the reaction Ru(EtCp)(dmpd)* → Ru(dmpd)* + (EtCp)* on Ru(0001) precovered with 7.5 CO per nm² (1.59 nm² cell, dmpd: 2,4-dimethylpentadienyl) was studied in RPBE//rev-vdW-DF2 (remark: a lower path may have been missed; the saddle is mainly another motion than the bond's breaking; the reactant is unbound in this method, so this means little), where its transition-state energy relative to the adsorbed reactant equals 0.58 eV.
SiH3F* → SiH2F* + H* on Si-terminated ZrSi2(021) (c < a < b) was studied in r2SCAN+rVV10//rev-vdW-DF2 (remark: the same calculation in rev-vdW-DF2 missed its lab check; the barrier may be too low, as DFT didn't follow the whole path), where its transition-state energy relative to the adsorbed reactant equals 0.26 eV and its transition-state energy referenced to the vapor-phase reactant equals -0.24 eV.
Within rev-vdW-DF2, the reaction P(CH3)3* → P(CH3)2* + CH3* on Al/Cu-terminated θ-CuAl2(101) (remark: this method missed its lab check) is found to have a transition-state energy relative to the adsorbed reactant of 1.80 eV and a transition-state energy referenced to the vapor-phase reactant of 0.58 eV.
Within r2SCAN+rVV10//rev-vdW-DF2, splitting of Co(CH2CHCH2)(CO)3* into co-products Co(CH2CHCH2)(CO)2* and CO* on the (0001) face of cobalt (remark: the same calculation in rev-vdW-DF2 missed its lab check; a ligand is bound by another atom than usual; its magnetic state may differ from rev-vdW-DF2's; it probably has a faster way to split; the saddle is mainly another motion than the bond's breaking) is found to have a transition-state energy relative to the adsorbed reactant of 0.26 eV.
Within r2SCAN+rVV10//rev-vdW-DF2, the dissociation of adsorbed AlHF2 into adsorbed AlF2 and H on the Al/Ru-terminated RuAl(110) surface (remark: the same calculation in rev-vdW-DF2 missed its lab check; the slab's lower magnetic state isn't used; the top lies below the separated reactants or products) is found to have a transition-state energy relative to the adsorbed reactant of 0.10 eV and a transition-state energy referenced to the vapor-phase reactant of -2.97 eV.
CH3CHCH2(ads) → CH2CHCH2(ads) + H(ads) on the Rh(100) surface was studied in r2SCAN+rVV10//rev-vdW-DF2 (remark: the same calculation in rev-vdW-DF2 missed its lab check), where its transition-state energy relative to the adsorbed reactant equals 0.19 eV and its transition-state energy referenced to the vapor-phase reactant equals -1.52 eV.
the dissociation of adsorbed SiH3N(CH3)2 into adsorbed SiH2N(CH3)2 and H on the Br-covered, Si-terminated Mo3Si(110) surface (7.4 Br nm⁻²) (1.35 nm² cell) was studied in r2SCAN+rVV10//rev-vdW-DF2 (remark: the same calculation in rev-vdW-DF2 missed its lab check on clean surfaces' barriers; getting through the layer probably has a higher barrier), where its transition-state energy relative to the adsorbed reactant equals 0.87 eV and its transition-state energy referenced to the vapor-phase reactant equals 0.42 eV.
the reaction Si3H8* → SiH3SiH2* + SiH3* on Si-terminated MnP-type RhSi(011) (axes b < a < c) precovered with 4.4 PF3 per nm² (1.58 nm² cell) was studied in r2SCAN+rVV10//rev-vdW-DF2 (remark: the same calculation in rev-vdW-DF2 missed its lab check on clean surfaces' barriers; it may split as it lands; only an estimate, as no saddle converged), where its transition-state energy relative to the adsorbed reactant equals 0.67 eV.
CH2OH_ads → CHOH_ads + H_ads on aluminum-terminated Ni2Al3(10-11) was studied in r2SCAN+rVV10//rev-vdW-DF2 (remark: the same calculation in rev-vdW-DF2 missed its lab check), where its transition-state energy relative to the adsorbed reactant equals 1.83 eV.
Within r2SCAN+rVV10//rev-vdW-DF2, cyclo[CH(SiCl2)CHCHCHCH]* ⟶ (Cp)* + SiCl2* on Mo5Si3(110) with Si termination (remark: the same calculation in rev-vdW-DF2 missed its lab check) is found to have a transition-state energy relative to the adsorbed reactant of 1.00 eV.
the reaction Si3H8* → SiH3SiH2* + SiH3* on Ni-terminated δ-Ni2Si(100) (axes b < a < c) precovered with 2.9 PF3 per nm² (1.05 nm² cell) was studied in rev-vdW-DF2 (remark: this method missed its lab check on clean surfaces' barriers; the layer rearranges into a higher form than its reference, and a lower one may exist; an adsorbate has partly split; it may split as it lands; the barrier may be too low, as DFT didn't follow the whole path), where its transition-state energy relative to the adsorbed reactant equals 0.34 eV.
Ir(CH2CHCH2)3* → Ir(CH2CHCH2)2(CH2CCH2)* + H* on Ir(211) already carrying 7.7 × 10¹⁴ NH/cm² (1.82 nm² cell) was studied in rev-vdW-DF2 (remark: this method missed its lab check on clean surfaces' barriers), where its transition-state energy relative to the adsorbed reactant equals 0.76 eV, its transition-state energy referenced to the vapor-phase reactant equals -1.10 eV and its E_TS(covered) − E_TS(clean), both relative to the gas phase equals 3.19 eV.
the reaction Mo(PF3)6* → Mo(PF3)5* + PF3* on Mo/Si-terminated tetragonal MoSi2(110) was studied in rev-vdW-DF2 (remark: this method missed its lab check; only an estimate, as no saddle converged), where its transition-state energy relative to the adsorbed reactant equals 1.24 eV and its transition-state energy referenced to the vapor-phase reactant equals 0.68 eV.
Within optB88-vdW//rev-vdW-DF2, the reaction MoCp(CO)2* → Mo(CO)2* + (Cp)* on Mo(110) precovered with 11.4 O per nm² (1.75 nm² cell) (remark: the same calculation in rev-vdW-DF2 missed its lab check on clean surfaces' barriers; the layer has a lower arrangement that the search missed; the barrier may be far too high, as the path may not begin at the reactant's lowest pose; the surface itself rearranges; the layer rearranges into a higher form than its reference, and a lower one may exist; the saddle is mainly another motion than the bond's breaking) is found to have a transition-state energy relative to the adsorbed reactant of 2.80 eV.
Within optB88-vdW//rev-vdW-DF2, the elementary step SiH3CH3* → CH3* + SiH3* over the Si termination of NbSi2(10-12) in the presence of preadsorbed fluorine (16.3 atoms/nm²) (1.53 nm² cell) (remark: the same calculation in rev-vdW-DF2 missed its lab check on clean surfaces' barriers; the surface itself rearranges; it may split as it lands; the layer has a lower arrangement that the search missed; the layer rearranges into a higher form than its reference, and a lower one may exist; may include a further rebuilding of the surface; a lower path, on which other bonds change too, may exist) is found to have a transition-state energy relative to the adsorbed reactant of 4.78 eV.
the elementary step Al(CH3)2Cl* → Al(CH3)Cl* + CH3* over the Al termination of Al3Ti(110) in the presence of preadsorbed iodine (6.4 atoms/nm²) (1.4 nm² cell) was studied in r2SCAN+rVV10//rev-vdW-DF2 (remark: the same calculation in rev-vdW-DF2 missed its lab check on clean surfaces' barriers; the surface itself rearranges; the layer rearranges into a lower form than its reference; an adsorbed state may be short-lived; the layer has a lower arrangement that the search missed; the barrier may be too high, as the path starts above the reactants' lowest state; counts from the reactant's rearranged layer; the top may be too high, as its layer is in a higher form than the reactant's; DFT didn't follow the whole path), where its transition-state energy relative to the adsorbed reactant equals 1.88 eV.